Calculated properties

V-Cu compound VCu₆₃ (space group Fm-3m), spin polarization neglected by r2SCAN meta-GGA -> volume 11 Å³ per atom
Nd8P4S3 (space group C2/m), (001) surface by r2SCAN+rVV10 -> surface energy 0.9 J/m²
Ag3AsSe4 (space group Pmn21) by HSE06 hybrid DFT -> volume 26 Å³ per atom
scheelite-type YVO₄ by r2SCAN meta-GGA -> electronic permittivity by r2SCAN 4.60
Pd-Cu-Zn compound PdCuZn₃ (space group I4mm), (110) surface plane by r2SCAN meta-GGA -> work function 4.7 eV
Ga₁₆MoTe₇Se₃₂ (space group I4/m), (100) surface plane by r2SCAN meta-GGA -> surface energy 0.3 J/m²
Fe-Co-Ga compound Fe₈Co₂Ga (space group C2/m) by r2SCAN meta-GGA -> formation energy -0.1 eV per atom
La-Ga-Bi compound LaGaBi₂ (space group P6/mmm) by r2SCAN+rVV10 -> density 8.89 g/cm³, energy above competing phases -18 meV/atom, cohesive energy 3.77 eV/atom, states at Fermi level 0.26 per eV per atom
lithium copper manganese chloride (Li₂₃CuMn₄Cl₃₂) (space group C2/m) by r2SCAN+U -> formation energy -1.9 eV per atom
SrTe2S (space group P-421m) by r2SCAN+rVV10 -> volume 30 Å³ per atom
Sm₂GeB₂O₈ (space group Pbcn) by HSE06 hybrid DFT (remark: 4f levels left out) -> calculated band gap 6.7 eV
Ba-In-Bi compound Ba₅In₂Bi₆ (space group Pbam) by r2SCAN+rVV10 -> density 6.97 g/cm³, energy above competing phases -11 meV/atom, cohesive energy 3.36 eV/atom, states at Fermi level 0.14 per eV per atom